PBEsol + spin-orbit coupling predicts that CrB-type RhTh has a plasma frequency along the a axis of 5.2 eV, a Drude plasma frequency along b of 4.1 eV and a plasma frequency ω<sub>p</sub> along c of 5.6 eV. r2SCAN predicts that hexagonal ZnTi<sub>2</sub>C (space group No. 194) has a plasma frequency ω<sub>p</sub> of 4.2 eV, an rms Fermi velocity of 0.44 ×10⁶ m/s, a N_↑(E<sub>F</sub>) + N_↓(E<sub>F</sub>) of 0.49 per eV per atom, an EPC constant λ of 0.43, a transport electron-phonon coupling constant of 0.54 and a phonon energy at which the cumulative transport electron-phonon coupling reaches half its total of 10 meV. r2SCAN predicts that hexagonal Rh<sub>3</sub>YB<sub>2</sub> (space group No. 191) has a plasma frequency along the a axis of 2.9 eV and a plasma frequency ω<sub>p</sub> along c of 7.4 eV. r2SCAN predicts that orthorhombic ordered TiGe<sub>0.5</sub>Si<sub>1.5</sub> (space group No. 20) has a plasma frequency ω<sub>p</sub> of 5.2 eV, an rms Fermi velocity of 0.63 ×10⁶ m/s, a N_↑(E<sub>F</sub>) + N_↓(E<sub>F</sub>) of 0.37 per eV per atom, an EPC constant λ of 0.33, a transport electron-phonon coupling constant of 0.34 and a phonon energy at which the cumulative transport electron-phonon coupling reaches half its total of 29 meV. PBEsol + spin-orbit coupling predicts that hexagonal CoWP<sub>2</sub> (space group No. 194) has a plasma frequency ω<sub>p</sub> of 4.4 eV, an rms Fermi velocity of 0.45 ×10⁶ m/s, a N_↑(E<sub>F</sub>) + N_↓(E<sub>F</sub>) of 0.48 per eV per atom, an EPC constant λ of 0.45, a transport electron-phonon coupling constant of 0.48 and a phonon energy at which the cumulative transport electron-phonon coupling reaches half its total of 17 meV. r2SCAN gives monoclinic InNi<sub>2</sub>Er<sub>4</sub>Ge<sub>4</sub> (space group No. 12) a plasma frequency ω<sub>p</sub> of 2.6 eV, an rms Fermi velocity of 0.42 ×10⁶ m/s, a N_↑(E<sub>F</sub>) + N_↓(E<sub>F</sub>) of 0.28 per eV per atom, an EPC constant λ of 0.27, a transport electron-phonon coupling constant of 0.27 and a phonon energy at which the cumulative transport electron-phonon coupling reaches half its total of 13 meV. r2SCAN gives YCu2Si2 (space group I4/mmm) a plasma frequency ω<sub>p</sub> of 5.1 eV, an rms Fermi velocity of 0.82 ×10⁶ m/s, a N_↑(E<sub>F</sub>) + N_↓(E<sub>F</sub>) of 0.23 per eV per atom, an EPC constant λ of 0.22, a transport electron-phonon coupling constant of 0.24 and a phonon energy at which the cumulative transport electron-phonon coupling reaches half its total of 19 meV. r2SCAN gives hexagonal AlCuDy (space group No. 189) a plasma frequency along the a axis of 3.5 eV and a plasma frequency ω<sub>p</sub> along c of 4.3 eV. PBEsol + spin-orbit coupling predicts that hexagonal SnCo<sub>3</sub>Ge<sub>2</sub> (space group No. 191) has a plasma frequency ω<sub>p</sub> of 5.0 eV, an rms Fermi velocity of 0.62 ×10⁶ m/s, a logarithmic average phonon frequency ω<sub>log</sub> of 17 meV, an α²F(ω)/ω-weighted RMS phonon energy of 20 meV, a product λ⟨ω²⟩ of electron-phonon coupling strength and mean-square phonon energy of 100 meV² and a phonon energy at 50% of the integrated e-ph coupling strength λ of 17 meV. r2SCAN predicts that Zr3Rh4 (space group R-3) has a plasma frequency ω<sub>p</sub> of 2.6 eV, an rms Fermi velocity of 0.26 ×10⁶ m/s, a N_↑(E<sub>F</sub>) + N_↓(E<sub>F</sub>) of 0.63 per eV per atom, an EPC constant λ of 0.84, a transport electron-phonon coupling constant of 0.76 and a phonon energy at which the cumulative transport electron-phonon coupling reaches half its total of 9.2 meV. r2SCAN predicts that orthorhombic TiAs<sub>2</sub> (space group No. 58) has a plasma frequency ω<sub>p</sub> of 1.7 eV, an rms Fermi velocity of 0.35 ×10⁶ m/s, a N_↑(E<sub>F</sub>) + N_↓(E<sub>F</sub>) of 0.15 per eV per atom, an EPC constant λ of 0.19, a transport electron-phonon coupling constant of 0.20 and a phonon energy at which the cumulative transport electron-phonon coupling reaches half its total of 20 meV. r2SCAN predicts that Cu3Au-type Cu<sub>3</sub>Pt has a plasma frequency ω<sub>p</sub> of 6.8 eV, an rms Fermi velocity of 0.74 ×10⁶ m/s, a logarithmic average phonon frequency ω<sub>log</sub> of 15 meV, an α²F(ω)/ω-weighted RMS phonon energy of 19 meV, a product λ⟨ω²⟩ of electron-phonon coupling strength and mean-square phonon energy of 47 meV² and a phonon energy at 50% of the integrated e-ph coupling strength λ of 17 meV. r2SCAN predicts that tetragonal Zn<sub>2</sub>BaSi<sub>2</sub> (space group No. 139) has a plasma frequency ω<sub>p</sub> of 3.9 eV, an rms Fermi velocity of 0.86 ×10⁶ m/s, a N_↑(E<sub>F</sub>) + N_↓(E<sub>F</sub>) of 0.16 per eV per atom, an EPC constant λ of 0.31, a transport electron-phonon coupling constant of 0.33 and a phonon energy at which the cumulative transport electron-phonon coupling reaches half its total of 16 meV. r2SCAN predicts that Sc2CoNiAl (space group Imm2) has a plasma frequency ω<sub>p</sub> of 4.3 eV, an rms Fermi velocity of 0.41 ×10⁶ m/s, a N_↑(E<sub>F</sub>) + N_↓(E<sub>F</sub>) of 0.67 per eV per atom, an EPC constant λ of 0.41, a transport electron-phonon coupling constant of 0.40 and a phonon energy at which the cumulative transport electron-phonon coupling reaches half its total of 20 meV. r2SCAN gives tetragonal ZnPd<sub>5</sub>P (space group No. 123) a plasma frequency ω<sub>p</sub> of 4.7 eV, an rms Fermi velocity of 0.66 ×10⁶ m/s, a logarithmic average phonon frequency ω<sub>log</sub> of 13 meV, an α²F(ω)/ω-weighted RMS phonon energy of 18 meV, a product λ⟨ω²⟩ of electron-phonon coupling strength and mean-square phonon energy of 76 meV² and a phonon energy at 50% of the integrated e-ph coupling strength λ of 13 meV. r2SCAN predicts that rock-salt YP (space group No. 225) has a plasma frequency ω<sub>p</sub> of 1.7 eV, an rms Fermi velocity of 0.59 ×10⁶ m/s, a logarithmic average phonon frequency ω<sub>log</sub> of 28 meV, an α²F(ω)/ω-weighted RMS phonon energy of 31 meV, a product λ⟨ω²⟩ of electron-phonon coupling strength and mean-square phonon energy of 91 meV² and a phonon energy at 50% of the integrated e-ph coupling strength λ of 31 meV. r2SCAN predicts that hexagonal AlInNb<sub>4</sub>C<sub>2</sub> (space group No. 187) has a plasma frequency ω<sub>p</sub> of 4.3 eV, an rms Fermi velocity of 0.49 ×10⁶ m/s, a N_↑(E<sub>F</sub>) + N_↓(E<sub>F</sub>) of 0.45 per eV per atom, an EPC constant λ of 0.41, a transport electron-phonon coupling constant of 0.43 and a phonon energy at which the cumulative transport electron-phonon coupling reaches half its total of 24 meV. PBEsol + spin-orbit coupling gives NiAs-type BiRh (space group No. 194) a plasma frequency ω<sub>p</sub> of 5.7 eV, an rms Fermi velocity of 0.61 ×10⁶ m/s, a N_↑(E<sub>F</sub>) + N_↓(E<sub>F</sub>) of 0.68 per eV per atom, an EPC constant λ of 0.90, a transport electron-phonon coupling constant of 0.91 and a phonon energy at which the cumulative transport electron-phonon coupling reaches half its total of 7.5 meV. r2SCAN predicts that Ba2ZnGa4Al3 (space group P-4m2) has a plasma frequency ω<sub>p</sub> of 3.9 eV, an rms Fermi velocity of 0.69 ×10⁶ m/s, a N_↑(E<sub>F</sub>) + N_↓(E<sub>F</sub>) of 0.27 per eV per atom, an EPC constant λ of 0.38, a transport electron-phonon coupling constant of 0.38 and a phonon energy at which the cumulative transport electron-phonon coupling reaches half its total of 14 meV. r2SCAN predicts that Mo3S4 (space group R-3) has a plasma frequency ω<sub>p</sub> of 1.7 eV, an rms Fermi velocity of 0.18 ×10⁶ m/s, a logarithmic average phonon frequency ω<sub>log</sub> of 15 meV, an α²F(ω)/ω-weighted RMS phonon energy of 20 meV, a product λ⟨ω²⟩ of electron-phonon coupling strength and mean-square phonon energy of 560 meV² and a phonon energy at 50% of the integrated e-ph coupling strength λ of 15 meV. r2SCAN predicts that NdCoAl4 (space group Pmma) has a plasma frequency ω<sub>p</sub> of 2.0 eV, an rms Fermi velocity of 0.33 ×10⁶ m/s, a N_↑(E<sub>F</sub>) + N_↓(E<sub>F</sub>) of 0.24 per eV per atom, an EPC constant λ of 0.26, a transport electron-phonon coupling constant of 0.24 and a phonon energy at which the cumulative transport electron-phonon coupling reaches half its total of 19 meV. r2SCAN predicts that hexagonal ZrP (space group P63/mmc) has a plasma frequency ω<sub>p</sub> of 3.2 eV, an rms Fermi velocity of 0.48 ×10⁶ m/s, a N_↑(E<sub>F</sub>) + N_↓(E<sub>F</sub>) of 0.32 per eV per atom, an EPC constant λ of 0.25, a transport electron-phonon coupling constant of 0.29 and a phonon energy at which the cumulative transport electron-phonon coupling reaches half its total of 20 meV. r2SCAN gives Sr2Ca2Mg (space group I4/mmm) a plasma frequency ω<sub>p</sub> of 3.6 eV, an rms Fermi velocity of 0.42 ×10⁶ m/s, a N_↑(E<sub>F</sub>) + N_↓(E<sub>F</sub>) of 1.25 per eV per atom, an EPC constant λ of 0.25, a transport electron-phonon coupling constant of 0.26 and a phonon energy at which the cumulative transport electron-phonon coupling reaches half its total of 11 meV. r2SCAN predicts that rhombohedral Ti<sub>3</sub>InSe<sub>6</sub> (space group No. 148) has a plasma frequency along the a axis of 2.6 eV and a plasma frequency ω<sub>p</sub> along c of 0.66 eV.